Rh₂Zn₅ [No. 55]
functional: DFT (r2SCAN)
E_form: -0.41 eV atom⁻¹

ScRhAu2 [P4/mmm]
functional: DFT (r2SCAN)
E_form: -0.72 eV atom⁻¹

La₅InGe₂ [No. 140]
functional: DFT (r2SCAN)
E_form: -0.74 eV atom⁻¹

Co5RhS8 [F-43m]
functional: DFT (r2SCAN)
E_form: -0.50 eV atom⁻¹

TiIrPd [No. 63]
functional: DFT (r2SCAN)
E_form: -0.69 eV atom⁻¹

V₄Mn₃Ir [No. 47]
functional: DFT (r2SCAN)
E_form: -0.29 eV atom⁻¹

K₃Lu(BO₃)₂ [No. 58]
functional: DFT (r2SCAN)
E_form: -2.69 eV atom⁻¹

Mg₃GaSn₄ [No. 47]
functional: DFT (r2SCAN)
E_form: -0.01 eV atom⁻¹

La₃ZnGa [No. 63]
functional: DFT (r2SCAN)
E_form: -0.39 eV atom⁻¹

K₂La₂IrO₇ [No. 167]
functional: DFT (r2SCAN)
E_form: -2.34 eV atom⁻¹

Mg₂Ir₃PdSi₄ [No. 115]
functional: DFT (r2SCAN)
E_form: -0.66 eV atom⁻¹

Li₂LaPrO₂Te₂ [No. 99]
functional: DFT (r2SCAN)
E_form: -2.46 eV atom⁻¹

BaSc₂As₂O [No. 123]
functional: DFT (r2SCAN)
E_form: -2.12 eV atom⁻¹

KHf4CN4 [R-3m]
functional: DFT (r2SCAN)
E_form: -1.59 eV atom⁻¹

MnCo₂InN [No. 123]
functional: DFT (r2SCAN)
E_form: -0.10 eV atom⁻¹

SiSF₂ [No. 52]
functional: r2SCAN+rVV10
E_form: -2.36 eV atom⁻¹

Nb₄GeB₂P [No. 187]
functional: DFT (r2SCAN)
E_form: -0.76 eV atom⁻¹

AgVTe₄ [No. 12]
functional: r2SCAN+rVV10
E_form: -0.21 eV atom⁻¹

FrAlP₂S₇ [No. 5]
functional: r2SCAN+rVV10
E_form: -0.77 eV atom⁻¹

Cs₂SnVBr₆ [No. 225]
functional: r2SCAN+U+rVV10
E_form: -1.45 eV atom⁻¹

Rb₂Zn₂OS₂ [No. 12]
functional: DFT (r2SCAN)
E_form: -1.33 eV atom⁻¹

CaTaAsO₆ [No. 163]
functional: DFT (r2SCAN)
E_form: -2.54 eV atom⁻¹

Cd₆NiO₈ [No. 225]
functional: r2SCAN+U
E_form: -1.21 eV atom⁻¹

V₁₃Fe₃ [No. 38]
functional: DFT (r2SCAN)
E_form: -0.05 eV atom⁻¹